Task: estimate the HSE06 on r²SCAN+rVV10 geometries result for wurtzite AlN with Ca on 16.7% of the cation sites and Ti on 16.7% of the cation sites ((0001) film at +3% biaxial strain, one quasi-random Al32Ca8Ti8N48 cell, uniform polarization reversal through the layered hexagonal structure) (remark: not checked against measurements).
Answer: switching barrier 165.4 meV per formula unit

Q: What does HSE06 on r²SCAN+rVV10 geometries give for Sn-substituted wurtzite ZnO (cation-site fraction 4.17%) with compensating cation vacancies (cation-site fraction 4.17%) (cell relaxed to zero stress, single Zn44Sn2O48 SQS, all units switched together via the layered hexagonal phase) (remark: not checked against measurements)?
A: The switching barrier is 74.8 meV per formula unit.

Task: estimate the DFT-LDA result for wurtzite Al0.75Sc0.25N with Mg on 8.33% of the cation sites and Ti on 8.33% of the cation sites (stress-free, one quasi-random Al28Sc12Ti4Mg4N48 cell, uniform polarization reversal through the layered hexagonal structure) (remark: not checked against measurements).
Answer: switching barrier 25.7 meV per formula unit, energy of the reversed state relative to the start, with the dopants left in place 10.1 meV per formula unit and spontaneous polarization (half the charge switched along c) 104.7 μC/cm²

Task: estimate the r²SCAN result for Hf0.75Zr0.25O2 (Pca2₁) doped with Ti at 6.25% of the cation sublattice (σ = 0, Hf23Zr7Ti2O64 SQS (one configuration), homogeneous P reversal through P4_2/nmc) (remark: not checked against measurements).
Answer: switching barrier 63.8 meV per formula unit, energy of the reversed state relative to the start, with the dopants left in place 1.4 meV per formula unit and spontaneous polarization (half the charge switched along c) 51.2 μC/cm²

Task: estimate the DFT-LDA result for polar orthorhombic (Pca21) ZrO2 with Eu on 6.25% of the cation sites and compensating vacancies on 1.56% of the O sites (stress-free, one quasi-random Zr30Eu2O63 cell, uniform polarization reversal with the polar and spacer layers swapping roles) (remark: not checked against measurements).
Answer: switching barrier 16.4 meV per formula unit, energy of the reversed state relative to the start, with the dopants left in place 8.4 meV per formula unit and spontaneous polarization (half the charge switched along c) 49.2 μC/cm²

Q: What does DFT-LDA give for Mg- and Ta-codoped o-HfO2 (Pca2₁), Mg at 3.12% and Ta at 6.25% of the cation sublattice (zero stress, single Hf29Ta2MgO64 SQS, homogeneous polarization switching via Pbcm, O ions crossing the cation planes) (remark: not checked against measurements)?
A: The switching barrier is 161.3 meV per formula unit, the energy of the reversed state relative to the start, with the dopants left in place is -1.0 meV per formula unit and the spontaneous polarization (half the charge switched along c) is 68.0 μC/cm².

Q: What does r²SCAN+rVV10 give for polar orthorhombic (Pca21) ZrO2 with Ce on 12.5% of the cation sites ((111) film at +2% biaxial strain, one quasi-random Zr28Ce4O64 cell, uniform polarization reversal through the tetragonal structure) (remark: not checked against measurements; probably an upper bound)?
A: The switching barrier is 14.9 meV per formula unit.

Task: estimate the HSE06 on r²SCAN+rVV10 geometries result for polar orthorhombic (Pca21) Hf0.5Zr0.5O2 with uncompensated vacancies on 3.12% of the O sites ((111) film at +2% biaxial strain, one quasi-random Hf16Zr16O62 cell, uniform polarization reversal with the polar and spacer layers swapping roles) (remark: not checked against measurements; may be too low, as this method's own top may lie elsewhere; another path to the same state is lower).
Answer: switching barrier 56.1 meV per formula unit